Computed values

Formula & Space group & Case & Theory & Remark & Result \\
\hline
a-InGaZnO4 (low density, 4.75 g/cc) & - & O atom (bonded to 1 In, 1 Ga and 2 Zn at 1.84 to 2.21 Å), sample 7, generated by quenching, no defect introduced & DFT (r2SCAN) & such values missed their lab check; a learned potential made the glass & ¹⁷O quadrupole coupling C_Q (eQV_zz/h) -3.06 MHz; quadrupolar asymmetry parameter η_Q 0.85 \\
alpha-quartz SiO2 & P3221 & interstitial F next to interstitial H, net spin 1 μB at charge -1 and 0 μB at charge -2 & DD-r²SCAN + one-dimensional multiphonon theory with HSE06 coupling & one charge is never the lowest (negative U); the pair isn't bound at some charges; the repulsion is overstated; such values missed their lab check badly, and real capture can be far faster & electron trapping cross-section at room temperature, direct multiphonon mechanism, trap charge -1 before capture 7.7e-19 cm² \\